DFT results

α-GeSe, carriers: electrons | hybrid DFT (HSE06) | electron mass in HSE06, in the lightest direction: 0.06 mₑ | electron mass in HSE06, in the heaviest direction: 0.62 mₑ | assured density-of-states mass of the electrons in HSE06: 0.15 mₑ | complexity factor of the electrons in HSE06: 1.6 | assured complexity factor of the electrons in HSE06: 1.6 | least vertical distance from the electrons' band to the next, near its edge, in HSE06: 0.92 eV
KTlSn2O6 (Fm-3m, No. 225) | r²SCAN+rVV10 | net moment: 0.00 μB per atom
RbNaHgSnTe4 (C2, No. 5) | DFT (r2SCAN) | density: 5.00 g/cm³ | cohesive energy: 2.44 eV/atom
HgZnTi2O6 (R3) | DFT (r2SCAN) | bulk modulus: 165 GPa
MgNb6In2 (I4/mmm, No. 139), spin-orbit: if heavy | DFT (r2SCAN) | logarithmic mean energy of the phonons that couple in r2SCAN, with any correction for spin-orbit coupling: 11.7 meV | London penetration depth without defects in r2SCAN, with any correction for spin-orbit coupling: 62 nm | coherence length without defects in r2SCAN, with any correction for spin-orbit coupling: 60 nm | spread of the superconducting gap over the Fermi surface in r2SCAN, with any correction for spin-orbit coupling: 36 % | product of λ and the phonons' mean square energy in r2SCAN, with any correction for spin-orbit coupling: 211 meV²
Ba2Ag (R-3m, No. 166) | r²SCAN+rVV10 | calculated band gap: 0.00 eV
ScZr2N2 (Immm, No. 71) | DFT (r2SCAN) | net moment: 0.00 μB per atom
RbCdCl3 (Pnma, No. 62) | r²SCAN+rVV10 | shear modulus: 12 GPa | Young's modulus: 32 GPa
cotunnite-type ZrO2(0 0 1) surface (Pnma, No. 62) | DFT (r2SCAN) | ionization potential: 7.32 eV
FeNbO4 (Pmmn, No. 59) | r²SCAN+U, with HSE06's ε∞ | highest vibration at Γ, with the longitudinal shift: 826 cm⁻¹
SrPd2Ge (R-3m) | DFT (r2SCAN) | shear modulus: 26 GPa | Young's modulus: 69 GPa
LiBa3Ca4 (R-3m, No. 166), start: r²SCAN | G0W0@r²SCAN | lifetime of electrons at 2 eV by G0W0: 2.5 fs | inelastic mean free path of electrons at 2 eV by G0W0: 0.5 nm | lifetime of holes at 2 eV by G0W0: 1.2 fs | inelastic mean free path of holes at 2 eV by G0W0: 0.7 nm | inelastic mean free path of electrons at 5 eV by G0W0: 0.1 nm